[DFT-PBEsol] Nb2TaB4 in Immm, #71: reflectance at 589 nm = 47.70 %, refractive index at 589 nm = 3.027, extinction coefficient at 589 nm = 2.633, refractive index at 193 nm = 2.121, extinction coefficient at 193 nm = 1.994
[LAK] Sc2MgSi2 in P4/mbm, #127: reflectance at 589 nm = 52.81 %, refractive index at 589 nm = 3.726, extinction coefficient at 589 nm = 3.041, refractive index at 193 nm = 1.535, extinction coefficient at 193 nm = 2.229
[LAK] Ba2Sr2IrS6 in R32: reflectance at 589 nm = 18.48 %, refractive index at 589 nm = 2.507, extinction coefficient at 589 nm = 0.057, refractive index at 193 nm = 2.133, extinction coefficient at 193 nm = 1.315
[DFT-PBEsol] platinum monoboride in Fmmm, #69: reflectance at 589 nm = 42.83 %, refractive index at 589 nm = 4.064, extinction coefficient at 589 nm = 1.670, extinction coefficient at 193 nm = 1.810
[DFT-PBEsol] ordered SrAs1.5P1.5 in Cm, #8: reflectance at 589 nm = 42.78 %, refractive index at 589 nm = 4.237, extinction coefficient at 589 nm = 1.481, refractive index at 193 nm = 1.470, extinction coefficient at 193 nm = 2.366
[DFT (LDA)] carborundum in P3m1, #156, point defect Be_Si (site 1 of 5), 20% Be-doped: reflectance at 589 nm = 31.82 %, refractive index at 589 nm = 1.312, extinction coefficient at 589 nm = 1.534, refractive index at 193 nm = 3.416, extinction coefficient at 193 nm = 1.551
[DFT-PBEsol] In4Au4Ag5Ni3 in P-43m, #215: reflectance at 589 nm = 58.14 %, refractive index at 589 nm = 2.281, extinction coefficient at 589 nm = 3.321
[DFT-PBEsol] ordered CuInSe0.25S1.75 in Imm2, #44: reflectance at 589 nm = 27.37 %, refractive index at 589 nm = 2.915, extinction coefficient at 589 nm = 0.853, refractive index at 193 nm = 1.832, extinction coefficient at 193 nm = 1.748
[DFT-PBEsol] PbSn5O8 in P2/m, #10: reflectance at 589 nm = 20.18 %, refractive index at 589 nm = 2.608, extinction coefficient at 589 nm = 0.228, refractive index at 193 nm = 1.842, extinction coefficient at 193 nm = 1.784
[DFT-PBEsol] Ba2LiAg3In4 in P-4m2: reflectance at 589 nm = 66.46 %, refractive index at 589 nm = 1.562, extinction coefficient at 589 nm = 3.473, refractive index at 193 nm = 0.766, extinction coefficient at 193 nm = 1.618
[DFT (r2SCAN)] GaAlSeSTe in Cc, #9: reflectance at 589 nm = 21.51 %, refractive index at 589 nm = 2.730, extinction coefficient at 589 nm = 0.000, refractive index at 193 nm = 2.094, extinction coefficient at 193 nm = 1.960
[DFT (r2SCAN)] Zn2BeMgO4 in I-42m, #121, point defect Al_Mg, 1 out of 4: reflectance at 589 nm = 1.111 %, refractive index at 589 nm = 1.231, extinction coefficient at 589 nm = 0.045, refractive index at 193 nm = 1.944, extinction coefficient at 193 nm = 0.397
[SOGGA] Mg2Zr2PdAuIn2 in P-4m2: reflectance at 589 nm = 45.85 %, refractive index at 589 nm = 3.099, extinction coefficient at 589 nm = 2.468, refractive index at 193 nm = 1.207, extinction coefficient at 193 nm = 2.470
[DFT-PBEsol] SnCu5 in R32, #155: reflectance at 589 nm = 65.75 %, refractive index at 589 nm = 1.655, extinction coefficient at 193 nm = 1.883
[SCAN] ordered VSe0.5S0.5 in Pmc2_1, #26: reflectance at 589 nm = 48.55 %, refractive index at 589 nm = 3.360, extinction coefficient at 589 nm = 2.667, refractive index at 193 nm = 2.029, extinction coefficient at 193 nm = 2.247
[rSCAN] PbZnSe2 in P4/mmm, #123: reflectance at 589 nm = 55.56 %, extinction coefficient at 589 nm = 3.102, refractive index at 193 nm = 1.112, extinction coefficient at 193 nm = 1.724
[DFT (r2SCAN)] wurtzite ZnO in P63mc, Sc substituting for Zn, 1 in 18: reflectance at 589 nm = 5.726 %, refractive index at 589 nm = 1.628, extinction coefficient at 589 nm = 0.029, refractive index at 193 nm = 2.118, extinction coefficient at 193 nm = 0.634
[rev-vdW-DF2] TaSn3TeS5Se2 in Pm: reflectance at 589 nm = 31.65 %, refractive index at 589 nm = 3.111, extinction coefficient at 589 nm = 1.142, refractive index at 193 nm = 1.773, extinction coefficient at 193 nm = 2.457
[DFT (r2SCAN)] anhydrous magnesium sulfate in I-4, #82, sulfur-site vanadium, 1 out of 4: reflectance at 589 nm = 5.346 %, refractive index at 589 nm = 1.600, extinction coefficient at 589 nm = 0.036, refractive index at 193 nm = 1.517, extinction coefficient at 193 nm = 0.176
[DFT-PBEsol] SrIr2In2 in Fmmm: reflectance at 589 nm = 55.19 %, refractive index at 589 nm = 2.694, extinction coefficient at 589 nm = 3.226, refractive index at 193 nm = 1.508, extinction coefficient at 193 nm = 1.784
[v2-sregTM] B2 ruthenium monoaluminide in Pm-3m, #221 (remark: doubtful): reflectance at 589 nm = 44.37 %, refractive index at 589 nm = 1.104, extinction coefficient at 589 nm = 1.874
[DFT-PBEsol] Ti4P5 in I4/m, #87: reflectance at 589 nm = 49.97 %, refractive index at 589 nm = 3.634, extinction coefficient at 589 nm = 2.753, refractive index at 193 nm = 1.595, extinction coefficient at 193 nm = 2.081
[rSCAN] Al3Pt4La in C2/m, #12: reflectance at 589 nm = 65.54 %, refractive index at 589 nm = 2.142, extinction coefficient at 589 nm = 3.871, refractive index at 193 nm = 1.726, extinction coefficient at 193 nm = 1.637
[rev-vdW-DF2] ordered SnZnTe0.75Se1.25 in Cmm2, #35 (remark: doubtful: the k-mesh, or the interpolation on it, may be too coarse): reflectance at 589 nm = 50.02 %, refractive index at 589 nm = 3.232, extinction coefficient at 589 nm = 2.821
[DFT (r2SCAN)] hafnium germanate in P4/nbm, #125: reflectance at 589 nm = 12.93 %, refractive index at 589 nm = 2.123, extinction coefficient at 589 nm = 0.000, onset of strong absorption (10 per μm) = 4.778 eV
[DFT-PBEsol] ScHf3As2 in P-4m2, #115: reflectance at 589 nm = 49.41 %, refractive index at 589 nm = 3.280, extinction coefficient at 589 nm = 2.760, refractive index at 193 nm = 1.967, extinction coefficient at 193 nm = 2.416
[DFT (r2SCAN)] SnAuAg4 in C2/m, #12: reflectance at 589 nm = 73.93 %, refractive index at 589 nm = 1.556, extinction coefficient at 589 nm = 4.165, refractive index at 193 nm = 1.135, extinction coefficient at 193 nm = 1.468
[DFT-PBEsol] Cu5Rh4 in I4/mmm, #139: reflectance at 589 nm = 69.85 %, refractive index at 589 nm = 2.811, extinction coefficient at 589 nm = 4.772, refractive index at 193 nm = 1.067, extinction coefficient at 193 nm = 1.833
[DFT (r2SCAN)] CuAl2-type In2Cu in I4/mcm: reflectance at 589 nm = 80.67 %, refractive index at 589 nm = 2.065, extinction coefficient at 589 nm = 5.774, refractive index at 193 nm = 0.415, extinction coefficient at 193 nm = 1.980
[hybrid DFT (HSE06)] ordered Zn0.25Cd0.75Se in Amm2, #38 (remark: doubtful: the k-mesh, or the interpolation on it, may be too coarse): reflectance at 589 nm = 20.47 %, refractive index at 589 nm = 2.640, extinction coefficient at 589 nm = 0.170
[DFT-PBEsol] MnUO4 in Imma, #74, neutral point defect V_Mn, supercell size: 24 atoms: reflectance at 589 nm = 27.36 %, refractive index at 589 nm = 2.999, extinction coefficient at 589 nm = 0.723, refractive index at 193 nm = 1.735, extinction coefficient at 193 nm = 1.189
[DFT (r2SCAN)] Ag4SbAs3Se4 in Pm, #6: reflectance at 589 nm = 33.79 %, refractive index at 589 nm = 3.441, extinction coefficient at 589 nm = 1.032, refractive index at 193 nm = 1.990, extinction coefficient at 193 nm = 1.525